crystal; functional; remark; result
Pnma SrCaGe(100) on R-3m KPrTe2(10-14); r²SCAN+rVV10 with HSE06 band edges; 4f levels left out; "valence band offset (SrCaGe relative to KPrTe2) 1.31 eV; conduction band offset (SrCaGe relative to KPrTe2) 0.564 eV"
LaLuO3 (100)/Na2S5 (110) heterostructure; r²SCAN+rVV10 with HSE06 band edges; -; "valence band offset (LaLuO3 relative to Na2S5) -0.750 eV; conduction band offset (LaLuO3 relative to Na2S5) 3.03 eV"
RuSi (100)/Na3P (10-11) heterostructure; r²SCAN+rVV10 with HSE06 band edges; -; "valence band offset (RuSi relative to Na3P) 1.21 eV; conduction band offset (RuSi relative to Na3P) 0.746 eV"
SrO (100)/Hf2N2S (01-11) heterostructure; r²SCAN+rVV10 with HSE06 band edges; -; "valence band offset (SrO relative to Hf2N2S) -1.16 eV; conduction band offset (SrO relative to Hf2N2S) 1.86 eV"
BaO2 (001)/monoclinic BiVO4 (010) heterostructure; r²SCAN+rVV10 with HSE06 band edges; -; "valence band offset (BaO2 relative to BiVO4) 1.80 eV; conduction band offset (BaO2 relative to BiVO4) 2.52 eV"
Na2S (111)/rhombohedral Al2O3 (01-12) heterostructure, lattice match 2; r²SCAN+rVV10 with HSE06 band edges; -; "valence band offset (Na2S relative to Al2O3) 1.98 eV; conduction band offset (Na2S relative to Al2O3) -2.63 eV"
Ba4Sb2O (001)/Si (110) heterostructure, lattice match 2; r²SCAN+rVV10 with HSE06 band edges; -; "valence band offset (Ba4Sb2O relative to Si) -0.464 eV; conduction band offset (Ba4Sb2O relative to Si) -0.624 eV"
Ba3W2O9 (11-20)/BaSiO3 (001) heterostructure; r²SCAN+rVV10 with HSE06 band edges; -; "valence band offset (Ba3W2O9 relative to BaSiO3) 0.171 eV; conduction band offset (Ba3W2O9 relative to BaSiO3) -1.37 eV"